Computed values

When monoclinic WTeSe (Pm) is calculated with rev-vdW-DF2, the enthalpy of formation is -0.28 eV/atom.
We ran RPBE on the (010) surface of Ga4PAsSb2 (Cm) (4.1 Å film) and found that its EA is 3.37 eV.
When the neutral point defect H_i in w-boron nitride (36-atom supercell) is calculated with HSE06@PBE, the theoretical widest gap in the density of states around EF is 3.145 eV, the theoretical highest occupied to lowest unoccupied eigenvalue gap is 2.572 eV, the net spin magnetic moment per cell is 1 Bohr magnetons and the maximum local spin moment is 0.153 Bohr magnetons. In experiments on undoped BN (h-BN, P63/mmc), the band gap is 6.1 eV.
We ran LDA on a two-dimensional crystal of 4H-gallium monoselenide (N = 3 layers) and found that its hole effective mass mh* harmonically averaged over directions is 2.316 m0.
When the point defect Y_Mg in hexagonal MgGa2P2 (P6_3/mmc) (12.5% Y-doped) is calculated with PBE, the DOS near EF (about ±0.4 eV) is 0.097 states/eV per atom.
When a sheet of InGaSeTe (P3m1) (1 layer) is calculated with PBE+D3(BJ) (remark: doubtful), the EA is 4.17 eV.
We ran LDA on a two-dimensional crystal of vanadium(IV) fluoride and found that its maximum local spin moment is 0.948 Bohr magnetons.
When Ga4TeSe3 (P3m1) is calculated with PBE+D3(BJ), the lattice constant a is 3.856 Å, the lattice constant c is 16.04 Å, the calculated density is 5.174 g/cc, the mean NN distance is 2.486 Å and the average bond length from Se to its 3 closest atoms is 2.500 Å.
We ran PBE on monoclinic Fe2Ni3(100) surface (C2/m) (slab thickness = 7.2 Å) and found that its magnetic moment is 1.49 μB per atom.
We ran SevenNet-l3i5 (machine-learned potential) on the (10-10) surface of wurtzite CdS (P63mc) (7.2 Å film) and found that its surface energy σ is 0.30 J m⁻².
We ran PBEsol on the point defect N_O (site 5 of 6) in trigonal MgCdZnO3 (P3m1) (1/18 substitution) and found that its substitution energy E_sub is 4.77 eV.
We ran PBE on trigonal Cd3Hg3S3Te2Se (P31m) and found that its calculated density is 6.269 g/cc, its mean NN distance is 2.648 Å, its lattice constant a is 7.614 Å, its lattice constant c is 7.224 Å, its average bond length from Se to its 4 closest atoms is 2.687 Å and its average bond length from Te to its 4 closest atoms is 2.829 Å.